Relaxed structures from a DFT study of an adatom of Al on free-standing monolayer arsenene (buckled honeycomb)

They can include metastable forms and reference structures, such as a clean host or a free molecule. Learned potentials proposed many of the starting structures, and made any amorphous part.

A slab (AlAs72, charge +1), relaxed in rev-vdW-DF2:
73
Lattice="21.5585 0 0 -10.7793 18.6702 0 0 0 17" pbc="T T F"
As 0.001 -0.001 6.679
As -8.81 15.384 7.252
As -6.947 18.607 7.25
As 5.424 3.129 7.529
As 1.665 3.353 7.533
As 10.782 12.409 7.53
As 8.708 15.552 7.535
As -5.253 15.479 7.614
As 7.189 6.243 7.725
As 8.968 9.323 7.725
As -7.105 12.366 7.686
As -3.482 18.64 7.683
As 9.036 3.102 7.805
As 3.558 6.281 7.788
As 12.613 9.294 7.807
As 7.119 12.447 7.787
As 10.813 6.204 7.874
As 5.359 9.352 7.851
As -3.518 12.391 7.942
As -1.712 15.52 7.939
As -5.348 9.286 8.014
As 1.773 9.345 8.019
As 3.572 12.462 8.017
As 0.063 18.659 8.009
As 12.622 3.104 8.127
As -0.063 6.219 8.109
As 14.403 6.187 8.129
As -1.775 9.297 8.132
As 0.028 12.43 8.08
As 1.84 15.559 8.127
As 5.362 15.615 8.106
As 14.381 0.018 8.247
As 1.791 0.96 8.187
As 10.842 16.639 8.191
As 17.954 6.208 8.25
As 16.181 3.105 8.434
As 17.998 0.137 8.524
As 19.659 3.015 8.524
As -7.192 16.6 8.733
As 5.379 1.022 8.886
As 12.583 13.503 8.888
As 3.6 4.07 8.969
As 9.054 13.517 8.97
Al 21.191 0.214 9.129
As 7.134 4.13 9.064
As 10.769 10.427 9.064
As -5.413 13.503 9.14
As -3.621 16.607 9.138
As 8.933 1.046 9.228
As 5.41 7.231 9.179
As 8.959 7.275 9.164
As 7.222 10.37 9.179
As 14.34 10.412 9.232
As 10.706 4.173 9.33
As 12.519 7.312 9.332
As 0.177 4.096 9.434
As 1.856 7.232 9.36
As 3.634 10.35 9.36
As -3.609 10.39 9.437
As 5.444 13.448 9.358
As -1.81 13.492 9.4
As 7.319 16.468 9.435
As -0.023 16.602 9.432
As 12.507 1.042 9.539
As 16.13 7.317 9.543
As 0.029 10.366 9.493
As 1.817 13.463 9.49
As 14.285 4.199 9.647
As -1.78 7.267 9.597
As 3.595 16.578 9.593
As 16.046 1.011 9.819
As 17.926 4.268 9.82
As 19.396 1.248 10.321

A slab (AlAs72, net moment 1 μB), relaxed in r2SCAN+rVV10:
73
Lattice="21.371 0 0 -10.6855 18.5078 0 0 0 17" pbc="T T F"
As -6.931 18.401 6.81
As -3.445 18.495 6.927
As 5.321 3.124 7.038
As -5.307 15.321 6.997
As -1.702 15.356 7.147
As 10.772 0 7.245
As 8.94 3.11 7.154
As 12.377 15.396 7.235
As -10.655 18.49 7.202
As 1.678 3.15 7.312
As 7.097 6.219 7.278
As -3.525 12.248 7.286
As 14.221 12.31 7.27
As 3.496 6.214 7.416
As 10.688 6.196 7.381
As 8.871 9.294 7.434
As 12.444 9.256 7.424
As 0.04 12.274 7.448
As 10.639 12.37 7.442
As 12.509 3.102 7.521
As 16.014 9.225 7.495
As 5.322 9.289 7.503
As 1.858 15.4 7.481
As 14.25 6.15 7.642
As -1.774 9.163 7.615
As 1.75 9.202 7.593
As 3.575 12.328 7.585
As 7.11 12.394 7.625
As 14.264 0.015 7.685
As 8.795 15.516 7.738
As -0.093 6.112 7.782
As 17.765 6.155 7.848
As 5.378 15.474 7.824
As 16.03 3.088 8.046
As 2.068 0.919 8.264
As 5.425 0.967 8.254
As 19.323 2.981 8.323
As -7.039 16.457 8.33
As -3.562 16.458 8.339
As 17.818 0.051 8.373
As 8.881 1.003 8.452
As 7.091 4.063 8.489
As -5.32 13.389 8.535
As 3.604 4.039 8.582
As -1.806 13.39 8.646
As -0.057 16.456 8.628
As 10.588 4.108 8.701
As 8.862 7.18 8.72
As 12.515 13.399 8.682
As 12.343 1.017 8.84
As 5.35 7.157 8.757
As 12.387 7.234 8.845
As -3.593 10.327 8.832
As 10.674 10.298 8.795
As 14.217 10.346 8.759
As 10.806 16.553 8.75
As -0.015 10.292 8.931
As 3.555 10.253 8.932
As 7.126 10.265 8.888
As 1.741 13.36 8.875
As 1.8 7.141 8.969
As 15.941 7.303 9.032
As 5.31 13.323 9.043
As 8.961 13.367 8.961
As 3.462 16.452 9.038
As 14.083 4.162 9.109
As 0.194 3.735 9.225
As -1.796 7.226 9.152
Al -0.287 1.164 9.323
As 15.77 0.994 9.37
As 7.11 16.312 9.387
As 17.638 4.324 9.496
As 18.866 1.321 10.19

A slab (AlAs72, net moment 1 μB), relaxed in rev-vdW-DF2:
73
Lattice="21.5585 0 0 -10.7793 18.6702 0 0 0 17" pbc="T T F"
As -8.936 15.487 6.903
As -5.329 15.519 6.932
As -7.091 18.658 6.879
As 7.245 0.01 6.991
As 21.495 0.037 6.962
As 14.39 12.393 7.015
As 5.354 3.147 7.08
As 10.733 12.462 7.105
As -1.723 15.535 7.143
As 9.005 3.133 7.156
As 7.154 6.257 7.201
As 12.569 9.309 7.176
As 8.941 9.351 7.211
As -3.539 12.391 7.153
As 10.844 0.012 7.266
As 1.641 3.273 7.348
As 10.782 6.225 7.25
As 16.189 9.276 7.285
As 5.355 9.358 7.346
As 3.535 6.25 7.362
As 0.042 12.422 7.362
As 7.138 12.487 7.374
As 8.769 15.614 7.367
As 12.621 3.122 7.465
As 14.388 6.182 7.474
As -1.773 9.267 7.465
As 1.776 9.318 7.463
As 3.598 12.472 7.463
As 1.867 15.57 7.456
As 14.4 0.028 7.669
As -0.073 6.156 7.685
As 17.955 6.186 7.678
As 5.412 15.652 7.687
As 16.197 3.097 7.927
As 18.025 0.149 8.253
As 1.86 0.965 8.289
As 19.66 2.978 8.256
As -7.147 16.579 8.269
As 10.871 16.589 8.309
As 5.415 0.999 8.36
As -5.399 13.495 8.399
As 12.621 13.485 8.387
As -3.607 16.603 8.385
As 8.939 1.032 8.51
As 7.156 4.13 8.513
As 10.779 10.407 8.533
As 14.354 10.415 8.533
As 3.627 4.097 8.628
As 8.96 7.272 8.602
As -1.834 13.508 8.602
As 9.043 13.483 8.649
As 10.7 4.171 8.671
As 5.408 7.25 8.689
As 12.516 7.316 8.682
As -3.63 10.413 8.68
As 7.203 10.362 8.697
As -0.055 16.61 8.665
As -0.012 10.4 8.832
As 3.605 10.364 8.816
As 1.767 13.483 8.828
As 12.464 1.047 8.852
As 1.828 7.258 8.889
As 16.104 7.351 8.866
As 5.404 13.458 8.895
As 14.248 4.218 9.019
As -1.832 7.318 9.031
As 3.521 16.599 9.023
As 0.144 4.145 9.173
As 7.253 16.474 9.181
As 15.963 1.034 9.345
As 17.865 4.326 9.351
Al 21.223 0.209 9.473
As 19.144 1.385 10.121

A slab (AlAs72, charge -1), relaxed in rev-vdW-DF2:
73
Lattice="21.5585 0 0 -10.7793 18.6702 0 0 0 17" pbc="T T F"
As 7.214 0.021 6.734
As 10.86 0.015 6.847
As -5.447 15.526 6.844
As -1.749 15.506 6.783
As 8.981 3.16 6.906
As -3.585 12.371 6.944
As -7.111 18.632 6.999
As 5.307 3.144 7.1
As 10.766 6.27 7.132
As 0.055 12.359 7.104
As 14.31 12.448 7.081
As 1.908 15.532 7.12
As 12.636 3.146 7.158
As 7.133 6.27 7.174
As 16.157 9.302 7.186
As 12.533 9.355 7.2
As 14.437 0.015 7.349
As 14.391 6.211 7.331
As -1.788 9.21 7.343
As 8.947 9.384 7.298
As 3.641 12.428 7.347
As 3.515 6.203 7.424
As 1.786 9.229 7.41
As 5.372 9.353 7.373
As 10.729 12.505 7.395
As 12.44 15.601 7.37
As 7.198 12.507 7.526
As -0.084 6.136 7.637
As 17.964 6.172 7.624
As 1.697 3.079 7.692
As 5.491 15.629 7.66
As 0.05 0.03 7.768
As 16.234 3.111 7.801
As 8.937 15.669 7.847
As -3.568 16.598 8.107
As 8.999 1 8.168
As -0.046 16.611 8.246
As 18.043 0.064 8.344
As 5.526 0.958 8.295
As -5.338 13.496 8.306
As -1.816 13.511 8.293
As 19.562 2.983 8.407
As 7.211 4.096 8.406
As 10.716 4.126 8.419
As -7.063 16.59 8.413
As 12.462 1.022 8.463
As -3.63 10.448 8.526
As 14.373 10.416 8.521
As 8.968 7.234 8.572
As 12.522 7.282 8.593
As 1.738 13.494 8.562
As 5.403 7.235 8.702
As -0.031 10.398 8.661
As 10.788 10.359 8.675
As 12.662 13.466 8.653
As 3.468 16.621 8.745
As 2.152 0.895 8.798
As 3.699 4.108 8.77
As 14.216 4.188 8.794
As 16.095 7.365 8.75
As 7.182 10.343 8.785
As 3.574 10.371 8.767
As 1.765 7.216 8.896
As 5.326 13.452 8.886
As -1.814 7.312 8.953
As 9.023 13.436 8.973
As 15.881 1.011 9.139
As 10.914 16.591 9.085
As 17.748 4.377 9.363
As 7.114 16.466 9.383
As 0.146 3.907 9.477
Al -0.285 1.337 9.925
As 18.827 1.405 10.266

A slab (AlAs72, charge -2, net moment 1 μB), relaxed in r2SCAN+rVV10:
73
Lattice="21.371 0 0 -10.6855 18.5078 0 0 0 17" pbc="T T F"
As 7.146 0.039 6.679
As -5.391 15.404 6.693
As -1.713 15.378 6.668
As 10.761 0.026 6.806
As -3.55 12.27 6.776
As 8.887 3.137 6.902
As 0.072 12.24 6.939
As 14.188 12.327 6.933
As 3.575 0.012 6.982
As 16.033 9.222 6.985
As 1.904 15.402 7.033
As 5.218 3.116 7.124
As 12.525 3.112 7.112
As 10.677 6.204 7.087
As 0.01 6.251 7.116
As -1.774 9.105 7.097
As 12.427 9.259 7.089
As 14.283 6.14 7.211
As 7.079 6.212 7.16
As 1.836 9.148 7.238
As 8.881 9.292 7.245
As 3.648 12.341 7.24
As 12.344 15.434 7.248
As 14.318 0.019 7.311
As 5.341 9.278 7.296
As 10.636 12.386 7.315
As 17.822 6.039 7.418
As 3.525 6.104 7.356
As 7.154 12.401 7.463
As 5.48 15.523 7.6
As 16.13 3.054 7.746
As 8.887 15.533 7.814
As 0.055 0.041 7.862
As 1.56 3.104 7.942
As -3.534 16.434 7.965
As 8.907 0.983 8.11
As -5.289 13.385 8.112
As -1.786 13.371 8.112
As -0.04 16.452 8.139
As 5.467 0.928 8.24
As -3.59 10.348 8.305
As 14.289 10.302 8.335
As -6.996 16.423 8.261
As 17.888 0.091 8.393
As 12.358 1.011 8.396
As 7.127 4.064 8.381
As 10.636 4.092 8.364
As -0.028 10.254 8.418
As 1.725 13.354 8.407
As 8.909 7.173 8.513
As 12.455 7.216 8.473
As 16.025 7.295 8.527
As 12.578 13.336 8.504
As 19.508 2.949 8.625
As 1.687 7.125 8.633
As -1.692 7.163 8.591
As 5.346 7.192 8.623
As 3.559 10.317 8.633
As 10.724 10.259 8.568
As 14.135 4.157 8.683
As 7.124 10.253 8.693
As 3.447 16.462 8.652
As 2.164 0.86 8.82
As 3.661 4.105 8.795
As 5.293 13.357 8.777
As 8.963 13.31 8.887
As 10.881 16.395 9.02
As 15.724 1.006 9.103
As 17.584 4.398 9.248
As 7.068 16.315 9.329
As 0.155 3.458 9.939
Al -0.321 0.959 10.161
As 18.618 1.38 10.332

A slab (AlAs72, charge -2, net moment 1 μB), relaxed in rev-vdW-DF2:
73
Lattice="21.5585 0 0 -10.7793 18.6702 0 0 0 17" pbc="T T F"
As 7.202 0.041 6.6
As -5.443 15.535 6.638
As -1.724 15.501 6.611
As 10.863 0.024 6.73
As 8.962 3.174 6.829
As -3.577 12.363 6.758
As 3.593 0.017 6.931
As 14.309 12.437 6.912
As 12.638 3.143 7.045
As 10.77 6.267 7.033
As 16.182 9.306 6.97
As 0.077 12.331 6.955
As 1.928 15.526 7.004
As 5.252 3.158 7.083
As 7.132 6.275 7.135
As 12.534 9.347 7.059
As 14.42 6.193 7.17
As 0.017 6.325 7.174
As -1.777 9.17 7.15
As 8.956 9.382 7.238
As 12.444 15.569 7.239
As 14.458 0.017 7.272
As 1.847 9.221 7.308
As 5.385 9.366 7.325
As 3.684 12.441 7.264
As 10.727 12.499 7.321
As 17.99 6.086 7.449
As 3.55 6.168 7.387
As 7.218 12.51 7.486
As 5.536 15.66 7.601
As 16.281 3.086 7.729
As 0.054 0.048 7.837
As 8.966 15.667 7.825
As -3.564 16.584 7.918
As 8.986 0.994 8.047
As 1.563 3.142 7.971
As -5.333 13.508 8.099
As -1.807 13.5 8.112
As -0.045 16.601 8.101
As 5.515 0.936 8.197
As -7.049 16.577 8.239
As 10.729 4.126 8.318
As -3.637 10.444 8.335
As 14.415 10.391 8.333
As 18.056 0.101 8.408
As 12.465 1.024 8.352
As 7.191 4.095 8.353
As 12.564 7.274 8.449
As 1.737 13.482 8.432
As 8.994 7.229 8.504
As 16.156 7.356 8.539
As -0.033 10.354 8.495
As 12.694 13.457 8.521
As 10.824 10.342 8.581
As 3.471 16.614 8.648
As 19.681 2.984 8.675
As 14.254 4.194 8.661
As -1.713 7.223 8.679
As 1.712 7.184 8.728
As 5.408 7.249 8.659
As 7.194 10.339 8.734
As 3.604 10.415 8.703
As 2.192 0.86 8.823
As 3.71 4.133 8.818
As 5.34 13.481 8.817
As 9.049 13.428 8.929
As 10.981 16.549 9.037
As 15.852 1.018 9.103
As 17.697 4.44 9.299
As 7.129 16.465 9.361
As 0.172 3.478 10.014
Al -0.362 0.983 10.121
As 18.764 1.384 10.4
